{"formula": "LiCu2", "sg": "Fd-3m", "case": "(111) surface", "xc": "r²SCAN", "WF [eV]": 3.40}
{"formula": "MgCoAl₄ intermetallic", "sg": "Cmcm", "case": "(021)-oriented surface", "xc": "r²SCAN", "WF [eV]": 3.62}
{"formula": "MgNi₂Ga intermetallic", "sg": "Fm3̄m", "case": "(110)-oriented surface, spin-unpolarized", "xc": "r²SCAN", "WF [eV]": 4.30}
{"formula": "AlB2-type titanium diboride", "sg": "P6/mmm", "case": "(101̄2)-oriented surface", "experiment": "TiB2 (P6/mmm): work function = 4.1 eV (298 K)", "xc": "r²SCAN", "WF [eV]": 4.06}
{"formula": "Rh3B", "sg": "Pnma", "case": "(010) surface", "xc": "r²SCAN", "WF [eV]": 4.26}
{"formula": "Ta6Zn7", "sg": "R-3m", "case": "(20-25) surface", "xc": "r²SCAN", "WF [eV]": 4.26}
{"formula": "NbMn2", "sg": "P63/mmc", "case": "(11-20) surface", "xc": "r²SCAN", "WF [eV]": 4.13}
{"formula": "ZrMoN₂ (zirconium molybdenum nitride)", "sg": "Pnma", "case": "(111)-oriented surface", "xc": "r²SCAN", "WF [eV]": 3.61}
{"formula": "Pt6Si5", "sg": "P21/m", "case": "(103) surface", "xc": "r²SCAN", "WF [eV]": 4.85}
{"formula": "LaPd2As2", "sg": "I4/mmm", "case": "(116) surface", "xc": "r²SCAN", "WF [eV]": 3.70}
{"formula": "Sc₃Cu₂Ga intermetallic", "sg": "P3̄m1", "case": "(123̄4)-oriented surface", "xc": "r²SCAN+rVV10", "WF [eV]": 3.55}
{"formula": "Mg₂IrAl₃ intermetallic", "sg": "P6₃/mmc", "case": "(112̄0)-oriented surface", "xc": "r²SCAN", "WF [eV]": 3.98}